Calculated properties

ruthenium monohydride (Fm-3m) | DFT-PBEsol | volume: 7.7 Å³ per atom
AlFe3Si2 (P6/mmm) | DFT (LDA) | volume: 12.7 Å³ per atom
LuNaO2 (R-3m) | DFT (r2SCAN) | volume: 13.1 Å³ per atom
Al5Co2Ni2Rh (Amm2) | MACE-MPA-0 (machine-learned potential) | volume: 12.2 Å³ per atom
As4Br4SSe3 (Cm) | rVV10 | volume: 26.9 Å³ per atom
V5S8 (C2/m) | PET-OMat-S (machine-learned potential) | volume: 16.5 Å³ per atom
F6MgMo (C2/m) | vdW-DF-C09 | volume: 12.7 Å³ per atom
CrFe3Sb4 (P-3m1) | MACE-MPA-0 (machine-learned potential) | volume: 18.3 Å³ per atom